Calculated properties

Cu₂GeTe₃ (space group Imm2, No. 44)
functional: r²SCAN+rVV10
surface energy of the most stable facet and termination: 0.32 J/m²
work function of the most stable termination of the lowest-energy surface: 4.28 eV

Sr₃Ga₂O₆ (space group R-3, No. 148)
functional: HSE
theoretical band-gap energy: 4.42 eV

Zr6CoAs2 (space group P-62m), compare: mixture
functional: LDA
V_LDA: 18.28 Å3/atom
E_f (LDA): -0.809 eV atom⁻¹

FeTh₃Br₃ (space group P2₁/m, No. 11)
functional: r²SCAN+rVV10
net spin moment: 0.00 μB/atom

La₂HgO₂S₂ (001) (space group P4₂/nmc, No. 137)
functional: r²SCAN
surface energy: 0.74 J/m²

Fe₂CoPt₅ (space group P4/mmm, No. 123)
functional: r²SCAN
mean atomic volume: 14.2 Å3/atom

CaCoO₃ (space group C2/m, No. 12)
functional: r²SCAN
mass per unit volume: 4.58 g/cm3
E_compound − E_competing phases: 40 meV atom⁻¹
energy of cohesion: 5.06 eV atom⁻¹

Ho₆Pd₂In (space group Immm, No. 71)
functional: r²SCAN
compression modulus: 65 GPa

TbTa₂Os₂ (space group I4/mmm, No. 139)
functional: GGA-PBEsol
modulus of elasticity in shear: 48 GPa
Young's modulus (Y): 132 GPa

ScMnSi (11-21) (space group P-62m, No. 189)
functional: PET-MAD
MLIP molecular adsorption energy of CH₄ (MLIP-relaxed structures): -0.43 eV

Mg₄Zn₁₂Te₁₅Se (space group Cm, No. 8)
functional: HSEsol
theoretical band-gap energy: 2.30 eV

AgMgGaTe₃ (space group I-42d, No. 122)
functional: r²SCAN+rVV10
net spin moment: 0.00 μB/atom